formula & space group & system & method & remark & result & expt. \\
\hline
Al$_{10}$Mn$_3$ & P6$_3$/mmc, #194 & - & HSE03 & - & density of states within about 0.4 eV of the Fermi level 0.373 states/eV per atom; spin polarisation near the Fermi level -2.83 %; largest spin moment on one atom 3.465 μB & - \\
Nb2FePtSn2 & I-42d & - & r2SCAN & - & formation energy -0.37 eV/atom & - \\
Si$_2$GeSn & R$\bar{3}$m, #166 & substitutional cobalt on the silicon site ($\mathrm{Co_{Si}}$) (next to 3 Ge and 1 Sn), sublattice concentration 1/16 & PBEsol & - & density of states within about 0.4 eV of the Fermi level 0.186 states/eV per atom & - \\
In$_2$ScN$_3$ & Immm, #71 & - & PET-MAD-S 1.6 (machine-learned potential) & - & bulk modulus 186 GPa & - \\
PdCo$_2$Si$_2$ & P4/mbm, #127 & - & PET-OMat-S (machine-learned potential) & - & shear modulus (Hill average) 89.94 GPa; Young's modulus (Hill average) 234.9 GPa; elastic constant C11 340.0 GPa; elastic constant C12 152.0 GPa; elastic constant C13 114.4 GPa; elastic constant C33 372.8 GPa & - \\
Ge7Si3C4 & Cm & neutral Ge-on-Si antisite (next to 3 Ge and 1 Si), 42-atom cell, from the pure elements & PET-OMAD-S (machine-learned potential) & - & formation energy 0.17 eV & - \\
In$_4$P$_2$AsSb & Cm, #8 & substitutional carbon on the arsenic site ($\mathrm{C_{As}}$) (site 2 of 2), sublattice concentration 1/6 & r2SCAN & - & substitution energy 3.03 eV & - \\
Zn$_2$Ag$_2$SrBa & P$\bar{3}$m1, #164 & - & PBEsol & - & elastic constant C33 35.13 GPa; elastic constant C44 14.43 GPa; Poisson's ratio (Hill average) 0.355; longitudinal speed of sound in a polycrystal 2.993 km/s; transverse speed of sound in a polycrystal 1.417 km/s; elastic Debye temperature 160.0 K & - \\
HfGeO4 & I41/a & W substituting for Ge, 1 in 4 & HSE06 & - & lattice constant a 4.908 Å; lattice constant c 10.46 Å; mean distance from the doped site to its 4 nearest neighbours 1.938 Å; change in volume per atom 1.784 % & - \\
Ga$_4$SrBaO$_8$ & Imm2, #44 & substitutional lead on the gallium site ($\mathrm{Pb_{Ga}}$), sublattice concentration 1/8 & r2SCAN0 & doubtful & calculated widest gap near the Fermi level 2.380 eV & - \\
MnScCsBr$_6$(11$\bar{2}$0) slab & P312, #149 & 13.6 Å slab & HSE06 & - & largest spin moment on one atom 4.669 μB & - \\
Cu$_4$Ni$_4$Rh(100) slab & I4/mmm, #139 & 7.6 Å slab & WC & doubtful: it includes the strain energy of another functional's geometry & surface energy 2.54 J/m2 & - \\
ZrAg2In & Fm-3m & (110) surface, 7.1 Å film & PET-OMAD-S (machine-learned potential) & - & surface energy 1.19 J/m2 & - \\
Ga$_2$MgGeN$_4$ & Amm2, #38 & - & LC-ωPBE & - & calculated band gap 7.04 eV & - \\
Ti$_2$RuCoSi$_2$ & #31 & (100) facet, 7.6 Å film & r2SCAN & - & density of states within about 0.2 eV of the Fermi level 0.759 states/eV per atom & - \\
La$_4$AsTe$_3$ & R$\bar{3}$m, #166 & - & PET-MAD-S 1.6 (machine-learned potential) & - & lowest optical phonon at the zone centre (negative if imaginary) 51.33 cm⁻¹ & - \\
Cu$_2$KRbH$_4$ & F$\bar{4}$3m, #216 & - & r2SCAN & doubtful: the cell's symmetry or starting geometry may have kept it from a lower structure & shear modulus (Hill average) 24.79 GPa; Young's modulus (Hill average) 62.06 GPa & - \\
BeSrAsH(11$\bar{2}$0) slab & P3m1, #156 & 4.0 Å slab & SevenNet-0 (machine-learned potential) & - & surface energy 0.62 J/m2 & - \\
PdBr3 & C2/m & sheet, 3 layers & rVV10 & doubtful: the cells may differ in a second way, such as a distortion that only some of them made, so their differences needn't come from the stated change & cleavage energy 0.37 J/m2 & - \\
Zn$_3$MgSi$_2$O$_8$ & C2, #5 & neutral zinc vacancy defect ($\mathrm{v_{Zn}}$) (site 2 of 2), 28-atom host supercell, chemical potentials taken from the elemental phases & PET-OMat-S+D3(BJ) (machine-learned potential) & - & formation energy 6.47 eV & - \\
InPd$_2$Ti(10$\bar{1}$0) slab & P6$_3$/mmc, #194 & 3.8 Å slab & HSE06 & - & calculated band gap 0.00 eV & - \\
beta-TiAl$_2$O$_5$ & - & substitutional selenium on the aluminum site ($\mathrm{Se_{Al}}$), sublattice concentration 1/12 & PBEsol & - & substitution energy 8.56 eV & - \\
TlHgYMg(110) slab & F$\bar{4}$3m, #216 & 7.6 Å slab & HSE06 & - & calculated band gap 0.00 eV & - \\
stannite ZnCu$_2$GeSe$_4$ & I$\bar{4}$2m, #121 & substitutional platinum on the copper site ($\mathrm{Pt_{Cu}}$), sublattice concentration 1/8 & r2SCAN+rVV10 & - & substitution energy 1.45 eV & - \\
Ca3ZnO4 & Pmn21 & neutral O vacancy (site 2 of 3), 32-atom cell, from the pure elements & r2SCAN-L & doubtful: it includes the strain energy of another functional's geometry & formation energy 5.28 eV & - \\
Hf$_2$Br$_5$I & Amm2, #38 & - & LDA & - & density of states within about 0.4 eV of the Fermi level 0.534 states/eV per atom & - \\
Al$_6$InN$_7$ & Imm2, #44 & substitutional magnesium on the aluminum site ($\mathrm{Mg_{Al}}$) (site 2 of 3), doped with 16.7% magnesium & r2SCAN & - & net spin moment of the cell 1 μB; largest spin moment on one atom 0.469 μB & - \\
PtBa$_6$S$_5$(010) slab & C2/m, #12 & 20.1 Å slab & r2SCAN+rVV10 & - & ionization energy 4.09 eV & - \\
CdRh2O4 & Fd-3m & neutral Rh-on-Cd antisite, 28-atom cell & PBEsol+DMFT & - & largest lasting moment of a d shell in the paramagnet 2.642 μB; largest instantaneous moment of a d shell 2.717 μB & - \\
AlCo$_2$Si$_2$ & P$\bar{3}$m1, #164 & - & MS-PBEl & - & density of states within about 0.4 eV of the Fermi level 0.324 states/eV per atom & - \\
GaSe & P-6m2 & - & rVV10 & - & lattice constant a 3.847 Å; lattice constant c 16.00 Å & a = 3.75, c = 15.9 Å (ε) \\
TiGeTe$_4$ & - & freestanding sheet & r2SCAN & - & electron affinity 4.14 eV & - \\